DFT results

amorphous In-Zn oxide (In:Zn = 1:1), O atom (bonded to 2 In and 2 Zn; 3.43 Å from the defect) at interstitial H (charge -1; as H on metal; nearest metals Zn at 1.7 Å, Zn at 1.7 Å, Zn at 2.1 Å, In at 3.4 Å and Zn at 3.5 Å) / DFT-r2SCAN (remark: not checked against measurements; a learned potential made the glass; usually not the lowest form at this charge; includes a lasting rearrangement of the glass; without the cell's charged background, about 0.2 eV higher per unit of positive charge; with the core hole its sign may differ) / initial-state ΔBE(O 1s) vs. the O mean in the defect-free film: -0.08 eV / initial-state oxygen 1s core-electron binding energy minus that of the same atom without the defect: 0.01 eV
H_i near the interfaces of ZrO₂ with a SiO₂ interlayer on Si(001), 2.7 Å inside a-SiO₂, from interface 3, the second interface of SiO₂ with ZrO₂, bonded to 1 O in the +1 charge state and to 1 Si in the -1 state / HISS (remark: one site in one model; not converged with the cell's size; the same calculation in HSE06 missed its lab check) / Fermi energy relative to the Si VBM at which charge states +1 and -1 are equally stable: 0.62 eV
bare, unpassivated (1̄11) surface of the monoclinic polymorph of ZrO₂, C atom (bonded to 2 H, O and C; one of 4 alike) of intact adsorbed Si(OEt)4, θ = 0.75 nm⁻² / r2SCAN ΔSCF on r2SCAN+rVV10 geometries (remark: its lab check passed, but had no case like this) / C 1s core-level binding energy (CLBE, from the surface's pre-adsorption vacuum level, aligned to one measured peak): 291.67 eV
non-crystalline In–Ga–Zn oxide with [In]:[Ga]:[Zn] = 10:1:1, O atom (neighbours In at 2.02 Å (which has 5 O), In at 2.08 Å (5 O), In at 2.12 Å (6 O)), sample 7, generated by quenching, no defect introduced, smeared by 1 eV, energy axis anchored to the peak position measured for ZnO / r2SCAN with half a core hole (remark: such values missed their lab check; a learned potential made the glass) / photon energy at which the O K-edge absorption cross section first reaches 0.25 Mb: 531.23 eV / intensity-weighted mean energy of the O K-edge absorption (528–548 eV): 538.41 eV / O K-edge NEXAFS peak position (1st of 3): 533.7 eV / O K-edge NEXAFS peak energy (2nd peak out of 3): 536.6 eV / O K-edge XAS peak energy E_peak (3rd of 3): 538.4 eV
monoclinic hafnium dioxide in P2₁/c, Y_{Hf}–V_{O} complex, most stable configuration of each charge state / DFT-r2SCAN (remark: its two charges lie on unlike sites or axes; not checked against measurements) / (0/-1) thermodynamic transition level above the valence band edge: 3.77 eV / pressure coefficient of ε(0/-1) − E_V: 2 meV/GPa / pressure coefficient of the energy separation from the (0/-1) level up to the CBM: 3 meV/GPa
θ-Al2O3 in C2/m, Hf on Al's site next to Mg on Al's site, charge +1, spin 1/2, on the Al site with 6 O at a mean 1.93 Å and the Al site with 6 O at a mean 1.93 Å, about C1 symmetry, nucleus: Al with 4 O at 1.73 to 1.83 Å, 1.83 Å from the atom with the most spin / r2SCAN on HSE06 geometries (remark: HSE06, which gave the structure, may spread the hole too far) / quadrupole coupling constant C_Q(²⁷Al): 8.51 MHz / ∫(ρ↑ − ρ↓) dV over the atom's Voronoi cell: -0.005 electrons
diamond cubic elemental silicon in Fd3̄m, Se_{Si}–Se_{Si} complex, most stable configuration of each charge state / DD-r2SCAN / relaxation volume at charge +1, Fermi level at the top of the valence band: 10.5 Å^3 / V_rel (q = +1, E_F = CBM): 7.8 Å^3 / strain derivative of the defect formation energy, dE_f/dε, for biaxial tension in the (001) plane, q = +1, E_F at the VBM: -82 meV/% / minimum ∂E_form/∂ε over orientations, uniaxial tension along [110] with lateral relaxation, charge state +1, Fermi level at E_v: -76 meV/% / upper limit over orientations of the formation energy vs. tensile strain slope, uniaxial stress along [110], charge +1, Fermi energy at the valence band edge: -1 meV/%
shorted capacitor of wurtzite Al0.67Sc0.33N (0001) on Ti-ended TiN(111) and under W(110), 8 cation planes thick, ordered alloy with zigzag chains of the rarer cation, rock-salt TiN and bcc W strained to fit the film, abrupt single-domain model, polarized toward the top interface / PBEsol on r2SCAN+rVV10 geometries (remark: the same calculation in HSE06 missed its lab check; the bottom electrode is strained by up to 5.6%) / Schottky barrier for electrons Φ_Bn (P away from the contact): 0.52 eV / electron injection barrier at the electrode to which the polarization points: 1.24 eV / hole injection barrier at the electrode from which the polarization points away: 2.36 eV / E_F − E_V at the interface that the polarisation points towards: 1.64 eV
cubic indium(III) phosphide in F4̄3m, P_{In}–V_{In} complex, charge 0, spin 1/2, about Cs symmetry, nucleus: In with 4 P at 2.55 to 2.57 Å, 2.55 Å from the atom with the most spin / r2SCAN on HSE06 geometries (remark: a lower, rearranged state exists; the isotropic part lacks core polarization; in a test radical the isotropic part was over 25% off the all-electron value) / Fermi contact hyperfine parameter a of ¹¹⁵In: -85.8 MHz / b(¹¹⁵In) (A∥ = a + 2b): -1.31 MHz
Rh(100): cyclo[CCCH₂CHCCHCHCH]* → cyclo[CCCHCHCCHCHCH]* + H* / harmonic transition-state theory on r2SCAN+rVV10//rev-vdW-DF2 (remark: the same calculation in rev-vdW-DF2 missed its lab check on barriers) / 200 °C forward rate constant, log10(k/s⁻¹): 4.5 / 300 °C forward rate constant, log10(k/s⁻¹): 6.1 / 400 °C forward rate constant, log10(k/s⁻¹): 7.2 / log10 of the reverse rate constant in s⁻¹ at 300 °C, per site at unit coverages: 4.7
a C dangling bond (backed by three Si, a C adatom over a second-layer C) near the interface of SiO2 on the polar faces of 4H-SiC, 0.5 Å into the amorphous SiO2 from interface 1, the Si face, (0001), of 4H-SiC against SiO2, total charge +1, reaction: among the atoms of C-H + H in a bond of the channel, a step that breaks C-H, Si-C and Si-H and forms C-Si and C-H / DFT-r2SCAN (remark: one path at one site in one model; the same calculation in HSE06 missed its lab check) / ΔE_IS vs. neutral dangling bond, gas-phase H₂ and a hole at the 4H-SiC valence band maximum: -1.50 eV / final-state energy (relative to the neutral dangling bond alone, H₂ gas and a hole at the valence edge of 4H-SiC): -4.06 eV
amorphous In-Zn oxide (In:Zn = 5:1), O atom (bonded to 3 In and 1 Zn; 3.41 Å from the defect) at interstitial H (charge -1; as a hydroxyl; nearest metals Zn at 2.5 Å, Zn at 2.6 Å, In at 2.7 Å, In at 2.7 Å and In at 2.8 Å) / HSE06 on r2SCAN geometries (remark: such values missed their lab check; a learned potential made the glass; it may ionize in a larger cell; metals trap two of the electrons, and in HSE06 such forms are almost never as stable as charge +1) / electric quadrupole coupling constant C_Q of the O-17 nucleus: -1.02 MHz